DFT results

LiSb2Te4 (R-3m) was studied in Eliashberg theory (on r2SCAN's linear response, with PBEsol's spin-orbit correction), where its electronic heat capacity coefficient calculated with r2SCAN, after any correction for spin-orbit interaction equals 9.24 mJ/(mol K²), its anisotropic Eliashberg Tc (r2SCAN, with any spin-orbit correction) equals 0.3 K, its electron-phonon coupling constant λ equals 0.42, its superconducting critical temperature Tc from the isotropic Eliashberg equations equals 0.2 K, its London magnetic penetration depth of the defect-free crystal (r2SCAN plus any SOC correction) equals 89 nm and its coherence length ξ of the defect-free superconductor from r2SCAN, with any correction for spin-orbit interaction equals 2091 nm.
CaVSi2O6 (C2/c) was studied in r2SCAN+U (remark: without scattering by spins), where its κL along a at 300 K (BTE, r2SCAN+U) equals 7.03 W/(m·K), its b-axis lattice thermal conductivity κl at T = 300 K from Boltzmann transport theory at the r²SCAN+U level equals 6.32 W/(m·K), its κph ∥ c (300 K, BTE, r2SCAN with Hubbard U) equals 10.73 W/(m·K), its phonon thermal conductivity κph in the direction where it is highest, from the Boltzmann equation with r2SCAN+U at 300 K equals 10.87 W/(m·K) and its average lattice thermal conductivity of the isotopically pure crystal at 300 K (BTE, r2SCAN+U) equals 8.11 W/(m·K).
As2Se (P-3m1) was studied in r2SCAN+D4 (remark: only rough, in a semimetal), where its principal plasma energy ratio ħω_p,mid/ħω_p,max equals 1.
Within Meep, on r2SCAN, Ho2MnSi2 (C2/m) is found to have a wire-grid polarizer extinction ratio at 365 nm of 27.1 dB and a wire grid polarizer transmission (365 nm) of 65 %.
Within DFT (r2SCAN), Cs2IrOCl5(101) (I4mm) is found to have an E_surf of 0.09 J/m^2.
Within DFT (r2SCAN), Zn3Ta2O8 (C2/c) is found to have a lattice contribution to the thermal conductivity along a at 300 K (Boltzmann transport, r2SCAN functional) of 6.33 W/(m·K), a κL along b at 300 K (r2SCAN, phonon BTE) of 5.40 W/(m·K), a c-axis phonon thermal conductivity κph at T = 300 K (Boltzmann transport equation, r²SCAN meta-GGA) of 5.66 W/(m·K), a thermal-conductivity-weighted median phonon mean free path at 300 K from r2SCAN BTE calculations of 98.8 nm, a Tr(κL)/3 of the isotopically pure material at 300 K (BTE, r2SCAN functional) of 5.64 W/(m·K) and a τ_4ph⁻¹/τ_tot⁻¹ for heat-carrying modes (r2SCAN-BTE, T = 300 K) of 6.6 %.
Ta6Co7 μ phase was studied in DFT (r2SCAN), where its largest atomic magnetic moment equals 1.69 μ_B, its Js equals 0.00 T, its absolute spin polarisation at the Fermi level equals 0.00 % and its ferromagnetic stabilization energy relative to the lowest competing magnetic order equals -14 meV per magnetic atom.
Within r2SCAN+rVV10, BaIn2Bi (Cmcm) is found to have a calculated density of 7.06 g/cm³, an energy relative to the most stable decomposition products of 50 meV/atom, a cohesive energy of 3.10 eV/atom and a density of states at the Fermi level of 0.39 per eV per atom.